Calculated properties

We ran HSE06 (partly with r2SCAN force constants) + T-matrix and Boltzmann transport on a fluorine-for-oxygen substitution in alpha-Ga2O3 [R-3c, No. 167] (1×10²⁰ cm⁻³ of defects in the +1 charge state, neglecting phonon-carrier scattering) (remark: the same calculation in r2SCAN missed its lab check on dopants that give free carriers; the defect's scattering is probably a little low) and found that its mean phonon-defect scattering rate (1.5 THz) is 0.37 ns⁻¹, its mean phonon-defect scattering rate (2 THz) is 1.3 ns⁻¹, its mean phonon-defect scattering rate (3 THz) is 7.2 ns⁻¹, its mean phonon-defect scattering rate (4 THz) is 23 ns⁻¹, its mean phonon-defect scattering rate (6 THz) is 27 ns⁻¹ and its mean phonon-defect scattering rate (8 THz) is 50 ns⁻¹. We ran r2SCAN+rVV10//rev-vdW-DF2 on HCN* → CH* + N* on Al/Co-terminated CoAl(110) (remark: the same calculation in rev-vdW-DF2 missed its lab check; the slab's lower magnetic state isn't used) and found that its activation barrier from the adsorbed reactant is 1.75 eV and its energy of the transition state relative to the gas-phase reactant is -0.92 eV. We ran r2SCAN meta-GGA on an O atom (neighbours Ga at 1.85 Å (which has 4 O), Ga at 1.85 Å (4 O), In at 2.26 Å (5 O); 2.37 Å from the defect) at an O vacancy (charge +2; the missing O was bonded to 2 Ga and 1 Zn; nearest metals Ga at 2.1 Å, Ga at 2.7 Å, Zn at 2.7 Å, Ga at 3.4 Å and Zn at 3.9 Å) in a-InGaZnO4 cooled at a rate of 270 × 10¹² K/s (remark: such values missed their lab check; a learned potential made the glass) and found that its quadrupole coupling C_Q of ¹⁷O is 5.72 MHz and its field-gradient asymmetry η is 0.42. We ran RPBE on r2SCAN geometries on one impact of a neutral 50 eV Ar atom on dimerized Si(100) (2×1) with a single Br chemisorbed on every dimer atom (incident along the normal, aimed at a point 0.1 Å from the highest atom, which is Br, on a line that passes 0.10 Å from Br 2.1 Å above the top and 0.70 Å from Si at the top, slab at 0 K, at the moment of the greatest force on the projectile) (remark: not checked against measurements; one trajectory, not a mean) and found that its potential energy (relative to the slab at rest and the projectile far away) is 35.04 eV. We ran DD-RSH-CAM on a platinum-for-silicon substitution in alpha-quartz SiO2 [P3_221, No. 154] (remark: a further charge may be stable; the carriers may be the host's own; a charge may not be stable) and found that its highest stable charge is 2 e. When the gas-phase ion-pair formation e⁻ + MoCl4(NMe2) → MoCl3(NMe2)⁺ + Cl⁻ + e⁻ is calculated with PBE0-D3(BJ)//ωB97X-D3(BJ) (remark: not checked against measurements), the thermochemical threshold energy at 0 K is 6.25 eV. We ran r2SCAN+rVV10 on HfI4 adsorbed on bare copper(111) (0.88 nm² surface unit cell) and found that its shortest distance from the molecule's Hf to the surface's Cu is 2.39 Å, its shortest distance from the molecule's I to the surface's Cu is 2.74 Å, its elongation of the molecule's most stretched Hf-I bond on adsorption is 10 % and its net Bader charge of the adsorbed molecule is -0.05 e. We ran r2SCAN on r2SCAN+rVV10 geometries on substitutional niobium at the Zr site in the 180° polarization domain wall lying on (010) in Pca2_1 ZrO2 (tetragonal order reversed and polar layers in registry across the DW (local Pbca structure), defect charge +1, site (0, 0, 0) of the nonpolar reference cell, 1 defect/54 Å² of DW) (remark: not checked against measurements; uncorrected for its images' field, which can attract the wall) and found that its binding energy to the wall (positive if they attract) is -0.007 eV and its size of its energy difference between the two domains is 0.001 eV. We ran r2SCAN+rVV10//rev-vdW-DF2 on AlHBr2 on Al/Sc-terminated Al3Sc(111) (remark: the same calculation in rev-vdW-DF2 missed its lab check; some starts fell apart, so it may be short-lived) and found that its adsorption energy (negative if bound) is -1.99 eV and its formation energy (against Al(s), HBr(g) and H2(g)) is -3.66 eV. When a Zn atom (bonded to 4 O at 1.98 to 2.04 Å) in amorphous oxide of In and Zn in the atomic ratio 2:1 (melt-quench model no. 2, without defects) is calculated with HSE06 on r2SCAN geometries (remark: such values missed their lab check; a learned potential made the glass), the quadrupole coupling C_Q of ⁶⁷Zn is 11.4 MHz. We ran transition-state theory on rev-vdW-DF2//r2SCAN+rVV10 on acetylacetone (enol) adsorbed on Cu2O(100) model of the Cu native oxide, with 5.6 bridging OH sites per nm² (1.43 nm² surface unit cell) (remark: not checked against measurements) and found that its Arrhenius activation energy of molecular desorption (250 °C) is 0.65 eV, its log10 of the rate constant of molecular desorption in s⁻¹ (150 °C) is 10.0, its log10 of the rate constant of molecular desorption in s⁻¹ (250 °C) is 11.5 and its log10 of the rate constant of molecular desorption in s⁻¹ (350 °C) is 12.5. When the transfer of one nitrogen atom from adsorbed MoNF3 to the Mo/N-terminated β-Mo2N(001) surface to leave adsorbed MoF3 is calculated with rev-vdW-DF2, the Mo-N distance in the transition state (breaking bond) is 2.76 Å, the magnitude of the transition state's imaginary frequency (rigid slab) is 76 cm-1, the net Bader charge on the adsorbate in the transition state is -1.65 e and the zero-point correction to the forward barrier is -0.06 eV. When an indium vacancy in c-In2O3 (In sublattice position coordinated by 6 O atoms, mean separation 2.18 Å, total spin magnetization 1 μB (charge state -2), 0 μB (charge state -3), metastable state of the -2 defect) is calculated with HISS (remark: one charge is never the lowest (negative U); the host also self-traps holes; from an extrapolated curve; such barriers missed their lab check, and real ones can be far lower), the classical capture barrier from the configuration-coordinate curves (hole capture at charge -3) is 0.26 eV. When the reactant complex of the gas-phase oxidative addition Ru(CH3)Cp(CO) + SiH2Cl2 → Ru(SiH2Cl)(CH3)CpCl(CO) (calculated as a singlet) is calculated with PW6B95-D3(BJ)//ωB97X-D3(BJ) (remark: not checked against measurements), the enthalpy at 298 K relative to the separated reactants is -171.0 kJ/mol. We ran scalar-relativistic MP2 on an isolated neutral Li–Cl atom pair (lowest state found, impact parameter b = 0, vs. Ecm) (remark: not checked against measurements) and found that its distance of closest approach (at 1000 eV) is 0.2299 Å. We ran rev-vdW-DF2 on r2SCAN+rVV10 geometries on the reaction Si-O + HBr → Si-Br + H-O of one molecule with one Si-O bond in phosphosilicate glass with one P to eight Si (modelled as Si32P4O74) (at one 1.61 Å bond picked as typical, with the attacked Si bonded to 4 O, and the leaving O to 2 Si at an angle of 162° to the bond) (remark: not checked against measurements; the glass is a bond-switching model) and found that its energy of the molecule beside the bond before it reacts (relative to the free gas and the empty glass) is -0.31 eV. When C on O's site in hexagonal La2O3 [P-3m1] (in its lowest form at each charge) is calculated with HSE06 hybrid DFT (remark: not checked against measurements), the relaxation volume (charge -1, Fermi level at the valence band top) is 8.9 Å³ and the relaxation volume (charge -1, Fermi level at the conduction band bottom) is 8.0 Å³. When Y vacancy in Al2Y [Fd-3m] is calculated with r2SCAN meta-GGA (remark: this method missed its lab check on diffusion in compounds), the effective formation energy (stoichiometric crystal at 300 °C) is 1.68 eV. We ran PBE0-D3(BJ) on the gas-phase reaction SiH2(NEt2)2 + H2O → SiH(NEt2)2(OH) + H2 and found that its magnitude of the transition state's imaginary frequency is 1149 cm-1, its O-H distance in the transition state (breaking bond) is 1.160 Å, its Si-H distance in the transition state (breaking bond) is 1.755 Å, its H-H distance in the transition state (forming bond) is 1.088 Å and its Si-O distance in the transition state (forming bond) is 1.887 Å. When a Ga atom (neighbours O at 1.84, 1.87 and 1.95 Å; nearest metal Zn at 2.94 Å; 1.9 Å from the defect) with the most spin in its sphere at an O vacancy (charge +1; the missing O was bonded to 3 Ga; nearest metals Ga at 1.8 Å, Ga at 1.9 Å, Ga at 2.1 Å, Zn at 2.7 Å and Ga at 3.6 Å) in a-InGaZnO (In:Ga:Zn = 1:2:1) is calculated with LAK on r2SCAN geometries (remark: not checked against measurements; a learned potential made the glass; the isotropic part lacks core polarization; this form is never the stable one in HSE06), the isotropic ⁶⁹Ga hyperfine coupling is 2830 MHz, the principal ⁶⁹Ga hyperfine value (smallest in size) is 2744 MHz, the principal ⁶⁹Ga hyperfine value (middle in size) is 2746 MHz and the principal ⁶⁹Ga hyperfine value (largest in size) is 2998 MHz. We ran RPBE on epitaxial Rh strained to the in-plane lattice of Pd(100) (remark: the same calculation in r2SCAN+rVV10 missed its lab check on wetting; the slab's magnetism may be an artefact) and found that its energy per atom to add monolayer 2 from the unstrained bulk metal is -0.05 eV, its energy per atom to add monolayer 3 from the unstrained bulk metal is 0.00 eV and its energy per atom to bury the first monolayer under the substrate's top layer is -0.41 eV. When C2H6* → 2 CH3* on Al-terminated Al3Ti(110) is calculated with r2SCAN+rVV10//rev-vdW-DF2 (remark: not checked against measurements), the reaction energy (each species adsorbed separately) is 0.57 eV. When the aqueous cleavage of the Ge-Si bond of GeH2(SiH3)-SiH3 (a cluster model of SiGe) by HF with acetic acid (3 further explicit waters, etchant at 1 mol/L, its parts already together, direct path with no adduct) is calculated with LC-ωPBE-D3(BJ)/SMD//B3LYP-D4 (remark: this method missed its lab check), the Gibbs energy of the reactant complex relative to the separated reactants (25 °C) is 25.1 kJ/mol, the Gibbs energy of the transition state relative to the separated reactants (Ge-F forms, Ge-Si breaks and 4 H transfers, 25 °C) is 173.4 kJ/mol and the Gibbs energy of the product complex relative to the separated reactants (25 °C) is 23.1 kJ/mol. We ran B2GP-PLYP-D3(BJ)//ωB97X-D3(BJ) on the CH3CH + H channel of gas-phase C2H5 dissociation (parent molecule: ethyl radical) (remark: not checked against measurements; a ground state's spin is unsure) and found that its bond dissociation energy at 0 K is 4.53 eV. When an isolated neutral Be–Ta atom pair (lowest state found, impact parameter b = 0, vs. Ecm) is calculated with scalar-relativistic MP2 (remark: not checked against measurements; lacks spin-orbit coupling, which matters here), the distance of closest approach (at 1 eV) is 1.764 Å, the distance of closest approach (at 3 eV) is 1.572 Å, the distance of closest approach (at 10 eV) is 1.295 Å, the distance of closest approach (at 30 eV) is 1.037 Å and the distance of closest approach (at 100 eV) is 0.789 Å. When the gas-phase dissociative electron attachment e⁻ + HfCp2Me2 → HfCp2Me + CH3⁻ is calculated with B2GP-PLYP-D3(BJ)//ωB97X-D3(BJ) (remark: not checked against measurements), the thermochemical threshold energy at 0 K is 2.96 eV. When free-standing h-BN monolayer with one B vacancy, the 3 atoms bordering it swapped for O, plus one Al adatom is calculated with rev-vdW-DF2 on r2SCAN+rVV10 geometries (remark: the same calculation in r2SCAN+rVV10 missed its lab check), the binding energy (at its deepest site, against the free atom, positive if bound) is 0.48 eV, the energy relative to the free atom (at the transition state for passing through) is 0.94 eV, the energy relative to an adatom on the pristine sheet (at its deepest site) is -0.16 eV and the energy relative to an adatom on the pristine sheet (at the transition state for passing through) is 1.26 eV. When gaseous PtMe⁺ (singlet, cation of: methylplatinum) is calculated with ωB97X-D3(BJ) (remark: lacks the spin-orbit correction), the Pt-C distance is 1.996 Å. We ran PBE0-D3(BJ)//ωB97X-D3(BJ) on the gas-phase electron–SeOF4 collision process yielding the SeOF3⁺ fragment ion, a neutral F atom and 2 free electrons (remark: not checked against measurements) and found that its thermochemical threshold energy at 0 K is 13.24 eV. When an Al atom (bonded to 4 O at 1.78 to 2.12 Å; 1.7 Å from the defect's centre; 2.0 Å into the amorphous Al2O3 from the interface) at an O vacancy (charge 0; 3.3 Å into the amorphous Al2O3 from the interface) in a stack of Al2O3/cation-terminated In0.5Ga0.5As(001) is calculated with HSE06 ΔSCF (remark: atoms' shifts narrowly missed their lab check; one small model of the interface; the alloy is an ordered stand-in; the frozen core made Al's shifts 12% off in test molecules), the core-level Al 2p binding-energy shift (relative to the same atom without the defect) is -0.22 eV. We ran scalar-relativistic r2SCAN on an isolated pair of neutral Rb and Re atoms (lowest electronic state found, spin-unrestricted) and found that its expectation value of S² (1.4 Å apart) is 2.01, its expectation value of S² (1.5 Å apart) is 2.01, its expectation value of S² (1.6 Å apart) is 1.01, its expectation value of S² (1.8 Å apart) is 1.01, its expectation value of S² (2 Å apart) is 2.19 and its expectation value of S² (2.2 Å apart) is 6.07. When an O atom (bonded to 2 Si at 1.61 to 1.64 Å with an angle of 161°; 3.1 Å from the defect's centre; 0.7 Å into the amorphous SiO2 from the interface) at a Si dangling bond (backed by three Si, a centre of the Pb family) (charge 0; spin moment 1 μB; 0.8 Å into the Si from the interface) in a stack of SiO2/Si(110) system with nitrogen incorporation is calculated with HSE06 ΔSCF (remark: atoms' shifts narrowly missed their lab check; one small model of the interface; the mean of any spin-split line), the core-level O 1s binding-energy shift (relative to the same atom without the defect) is 0.00 eV.